1. gas-phase reaction GeMe3(SH) → GeMe3 + SH: a collision-limit estimate on CCSD(T)//PBE0-D3(BJ) (remark: not checked against measurements) upper-bound log10 k(p→∞) at 200 °C, with k in s⁻¹ -21.0, upper-bound log10 k(p→∞) at 300 °C, with k in s⁻¹ -14.4, upper-bound log10 k(p→∞) at 400 °C, with k in s⁻¹ -9.7
2. gas-phase reaction Ir(thd)(cod) → Ir(cod) + thd, cod: 1,5-cyclooctadiene, thd: 2,2,6,6-tetramethyl-3,5-heptanedionato: a collision-limit estimate on r2SCAN-D4//PBE0-D3(BJ) (remark: not checked against measurements) upper-bound log10 k(p→∞) at 200 °C, with k in s⁻¹ -32.6, upper-bound log10 k(p→∞) at 300 °C, with k in s⁻¹ -23.0, upper-bound log10 k(p→∞) at 400 °C, with k in s⁻¹ -16.2
3. the gas-phase reaction MoI5 → MoI4 + I: a collision-limit estimate on PBE0-D3(BJ) (remark: not checked against measurements) upper-bound log10 k(p→∞) at 200 °C, with k in s⁻¹ 8.9, upper-bound log10 k(p→∞) at 300 °C, with k in s⁻¹ 10.1, upper-bound log10 k(p→∞) at 400 °C, with k in s⁻¹ 11.0
4. the gas-phase reaction TiF4 → TiF3 + F: a collision-limit estimate on ωB97M(2)//PBE0-D3(BJ) (remark: not checked against measurements) upper-bound log10 k(p→∞) at 200 °C, with k in s⁻¹ -43.1, upper-bound log10 k(p→∞) at 300 °C, with k in s⁻¹ -32.5, upper-bound log10 k(p→∞) at 400 °C, with k in s⁻¹ -25.0
5. gas-phase reaction Se(hmds)2 → Se(hmds) + hmds, hmds: bis(trimethylsilyl)amido: a collision-limit estimate on r2SCAN-D4//PBE0-D3(BJ) (remark: not checked against measurements) upper-bound log10 k(p→∞) at 200 °C, with k in s⁻¹ -0.3, upper-bound log10 k(p→∞) at 300 °C, with k in s⁻¹ 3.7, upper-bound log10 k(p→∞) at 400 °C, with k in s⁻¹ 6.5
6. gas-phase reaction Te(NH2)2 → Te(NH2) + NH2: a collision-limit estimate on ωB97M-V//PBE0-D3(BJ) (remark: not checked against measurements) upper-bound log10 k(p→∞) at 200 °C, with k in s⁻¹ -6.9, upper-bound log10 k(p→∞) at 300 °C, with k in s⁻¹ -2.6, upper-bound log10 k(p→∞) at 400 °C, with k in s⁻¹ 0.5
7. gas-phase reaction Al(tBu)Cl2 → AlCl2 + tBu: a collision-limit estimate on ωB97M-V//PBE0-D3(BJ) (remark: not checked against measurements) upper-bound log10 k(p→∞) at 200 °C, with k in s⁻¹ -14.3, upper-bound log10 k(p→∞) at 300 °C, with k in s⁻¹ -8.5, upper-bound log10 k(p→∞) at 400 °C, with k in s⁻¹ -4.4
8. gas-phase reaction LaCp3(AsH3) → LaCp3 + AsH3: a collision-limit estimate on PBE0-D3(BJ) (remark: not checked against measurements; at the collision or kT/h limit) upper-bound log10 k(p→∞) at 300 °C, with k in s⁻¹ 13.1